When Zr6N [R-3] is calculated with r2SCAN, the intrinsic resistivity at 300 K is 87.8 μΩ cm.
We ran HSE06 on CuZn2GaS4 [I-4] and found that its computed smallest direct gap is 2.46 eV, its computed band gap with SOC is 2.46 eV, its mass per unit volume is 4.19 g cm⁻³ and its energy relative to competing phases is 5 meV atom⁻¹.
We ran Boltzmann equation in r2SCAN on CaGd2Te4 [P2/m] (remark: without scattering by spins) and found that its max/min LTC anisotropy at 300 K (DFT-r2SCAN + BTE) is 2.19, its smallest eigenvalue of the κL tensor at 300 K (r2SCAN-BTE) is 1.60 W/mK and its orientation-averaged phonon thermal conductivity at 300 K from r²SCAN Boltzmann transport calculations is 2.64 W/mK.
When Zr3SbN [Cmcm] is calculated with r2SCAN, the shear modulus is 72 GPa and the E-modulus is 186 GPa.
We ran r2SCAN on P4ON6 [Pnnm] and found that its shear modulus is 76 GPa and its E-modulus is 198 GPa.
We ran r2SCAN on V6Mo [R-3] and found that its B0 is 205 GPa.
When SrGaAsO [P6_3mc] (wavelength: 589) is calculated with HSE06 with independent particles, at 589 nm, the real part of the refractive index at 589 nm from HSE06 bands (provided the direct gap exceeds the photon energy) is 2.91 and the refractive-index anisotropy Δn at 589 nm from the HSE06 electronic structure (when below the direct energy gap) is 0.881.
We ran r2SCAN+rVV10 on a (110)-oriented surface of AsTeSe4 [C2/m] and found that its surface energy σ is 0.25 J m-2.
When a (111)-oriented surface of AcOF [F-43m] is calculated with r2SCAN (remark: may be polar), the surface energy σ is 0.99 J m-2.
When YNbPt6 [P4/mmm] is calculated with r2SCAN, the net spin moment is 0.00 μB/atom.
We ran r2SCAN on a (010)-oriented surface of CaSmMgNbO6 [Pc] (remark: 4f levels left out) and found that its ionization potential (IP) is 6.61 eV.
When CaTbRuH6 [F-43m] is calculated with HSE06 (remark: without scattering by electrons; metallic, and in good metals electrons carry most of the heat; the lattice part leaves out scattering by electrons, so may be too high), the lattice thermal conductivity κa at 300 K (Boltzmann transport, HSE06 hybrid functional) is 5.36 W/mK, the κL along b at 300 K (BTE, HSE06) is 5.36 W/mK, the HSE06 κph(300 K) along the crystallographic c axis from the Peierls–Boltzmann equation is 5.36 W/mK, the mean lattice contribution to the thermal conductivity at 300 K with all elements monoisotopic (Boltzmann equation, HSE06) is 5.42 W/mK and the largest principal value of the lattice thermal conductivity tensor at 300 K (HSE06, phonon BTE) is 5.36 W/mK.
When Y3GaC [Pm-3m] is calculated with r2SCAN, the average volume per atom is 22.9 A^3/atom.
We ran r2SCAN+U, from the elastic constants on InV3O9 [C2/c] and found that its polycrystalline longitudinal sound velocity is 4.40 km s⁻¹, its polycrystalline shear wave velocity vs is 2.59 km s⁻¹ and its elastic Debye temperature is 330 K.
We ran B3LYP on beta-HgS [F-43m] and found that its net spin moment is 0.00 μB/atom.
When BaCoTeO6 [P312] is calculated with r2SCAN+U, the mass per unit volume is 5.38 g cm⁻³ and the energy relative to competing phases is 3 meV atom⁻¹.
When Ag2HgSiSeS3 [Cm] (temperature: 300, carriers: electrons, doping: 19) is calculated with r2SCAN's bands with HSE06's correction to the gap (with spin-orbit coupling), the computed band gap with SOC is 1.34 eV.
We ran r2SCAN+rVV10 on Sc3S2 [R-3m] and found that its maximum local magnetic moment is 0.23 Bohr magnetons, its spontaneous magnetization is 0.12 T, its abs(P(EF)) is 37 % and its energy by which FM order is favored over the best competing order is 5 meV per magnetic atom.
We ran phonons alone in r2SCAN, at 300 K on tetragonal MoGe2 and found that its conduction-electron mean free path at 300 K calculated with r2SCAN plus any correction for spin-orbit interaction is 22.6 nm and its phonon-limited electrical resistivity at 300 K (r2SCAN, including any spin-orbit correction) is 27.13 μΩ cm.
We ran r2SCAN on the (110) surface of HfTi4Bi4 [I4/m] and found that its surface energy σ is 0.45 J m-2.
We ran ensemble Monte Carlo (on r2SCAN's valleys corrected by HSE06) on Rb2Cd3O4 [Cm] and found that its electron peak velocity v_peak at 600 K is 1.263 10⁷ cm/s, its electric field to reach 90% of the maximum electron drift velocity at 600 K is 230 kV/cm, its longitudinal electron mobility (∥ E, Monte Carlo, 600 K) is 53 cm²/(V s), its average electron energy at 100 kV/cm and 600 K is 0.102 eV, its mean electron velocity over the first 50 nm of travel (E = 100 kV/cm, T = 600 K) is 0.49 10⁷ cm/s and its electron vd at 100 kV/cm, 600 K is 0.52 10⁷ cm/s.
We ran Boltzmann equation in the hybrid HSE06 on AgIn5Se8 [P-42m] (temperature: 300) and found that its average lattice thermal conductivity at 300 K from the Boltzmann transport equation (HSE06) is 2.53 W/mK, its lattice contribution to the thermal conductivity at 300 K, minimized over direction (Boltzmann equation, HSE06 hybrid functional) is 1.42 W/mK, its ratio of maximum to minimum directional lattice thermal conductivity at 300 K from the Boltzmann transport equation with HSE06 is 2.17, its mode-averaged relative phonon linewidth ⟨Γ/ω⟩ (HSE06 + BTE, 300 K) is 1.95 % and its coherence fraction κC/κL at 300 K (HSE06, BTE) is 4.01 %.
When AuSbTe [C2/c] is calculated with r2SCAN+rVV10, the B0 is 38 GPa.
When Na5WO4N [Cmc21] is calculated with r2SCAN+rVV10, the ΔHf is -1.74 eV atom⁻¹.